Computed values

formula	space group	case	functional	remark	γ_surf [J m-2]
AlNi7	#139	(100) surface, thickness t = 3.5 Å	PBEsol+SOC	doubtful: it includes the strain energy of another functional's geometry	2.53
Hf3ZnGa3	C2/m	(100) surface, 9.5 Å film	PET-OMat-S (machine-learned potential)	-	1.60
NiYF5	#15	(110) surface, thickness t = 10.1 Å	PET-OMat-S (machine-learned potential)	not the ground state	0.83
Ag7Al3	P-1	(001) surface, 14.0 Å film	EAM (force field)	-	1.15